DFT results

According to r2SCAN on HSE06 geometries, Sr on Ga's site in β-Ga2O3 [C2/m] (charge +2, spin 3/2, on the Ga site with 6 O at a mean 2.00 Å, about Cs symmetry, nucleus: O with 2 Ga at 1.87 Å and 1 Sr at 2.34 Å, 3.82 Å from the atom with the most spin) (remark: a lower, rearranged state exists; a state with opposed spins is lower; the ground state is unsure; the sign means little, as η is near 1) has a nuclear quadrupole coupling constant of ¹⁷O of -6.28 MHz.
At the ωB97X-D3(BJ) level, the exit-channel complex of the gas-phase MoF$_{5}$ + SiH$_{2}$Cl$_{2}$ → MoHF$_{4}$ + SiHCl$_{2}$F ligand exchange (doublet spin state) shows a Si-F bond distance (bond that forms during the reaction) of 1.61 Å and a Mayer bond order for the silicon–fluorine bond established in the course of the reaction of 0.99.
At the optB88-vdW//rev-vdW-DF2 level, the dissociation Rh(CH$_{2}$CHCH$_{2}$)(CO)* → Rh(CH$_{2}$CHCH$_{2}$)* + CO* on the Si-terminated RhSi(011) surface (MnP structure, axis setting b < a < c) precovered with 15.2 Si atoms per nm² (supercell area of 1.58 nm²) (remark: this method puts whole depositions too far uphill; the surface itself rearranges) shows a reaction energy relative to isolated adsorbed species, without coadsorbate interactions of -0.20 eV.
At the r2SCAN level, the [1$\bar{2}$10] symmetric tilt grain boundary with (10$\bar{1}$1) boundary plane in hcp Ru (pulled perpendicular to the grain boundary at 0 K with the cross-sectional lattice fixed, 28 sites, minimum width 2.7 Å, boundaries spaced 14 Å) (remark: not checked against measurements) shows a change in ideal tensile strength relative to the perfect crystal pulled the same way in its primitive cell of -14.9 %.
At the PBEsol on HSE06 geometries level, substitutional cobalt on the lanthanum site in hexagonal lanthana (charge +2, spin 3, about Cs symmetry, nucleus: La with 7 O at 2.32 to 2.69 Å, 5.98 Å from the atom with the most spin) (remark: a lower, rearranged state exists; not a gapped ground state in this method) shows a net spin within the atom's Voronoi cell of 0.011 electrons.
According to RPBE ΔSCF on r2SCAN+rVV10 geometries, a surface N atom (bonded to 3 Ti; accepting an H bond from N; 0.1 Å above the adsorbate-free surface's top heavy atom) beside reacted NF3 (split into F2HN (with H from the slab, with no bond to the surface) and F (on Ti)) on fully NH-covered TiN(111), with NH on the N sites that continue the bulk lattice (θ = 1.08 nm⁻²) (remark: its lab check passed, but had no case like this; an idealized termination; other products may be lower) has a N 1s binding energy (referenced to the Fermi level, calibrated to one measured line) of 395.85 eV and a N 1s binding energy shift relative to the substrate peak of -1.37 eV.
According to rev-vdW-DF2, the band of the bend of SiH bonded to three Si (the higher in wavenumber of 2 such; one mode per cell) at the reacting site after the step Si2H5* → SiH* + SiH4(g) (at two bonded surface atoms (Si-Si2H5 and Si-H)) on (110)-oriented silicon with hydrogen surface termination outside the reaction site (1.3 nm² surface cell) (remark: not checked against measurements; the product may have lower forms) has an infrared intensity per cell for polarization perpendicular to the surface of 0.3 km/mol.
At the PBEsol level, the band of the O-H stretch of weakly hydrogen-bonded OH bonded to Si (the lower in wavenumber of 2 such; 3 modes per cell) at the reacting site before the step O-SiMe3* + Al2Me6 → O-Al2Me5* + SiMe4 (earlier: SiMe3(NMe2) binds at O-H and loses NMe2 as HNMe2) on hydroxylated α-cristobalite SiO$_{2}$(101) (single silanols, 4.9 OH/nm²) (1.6 nm² surface cell) (remark: not checked against measurements) shows an infrared intensity per cell for polarization perpendicular to the surface of 39 km/mol.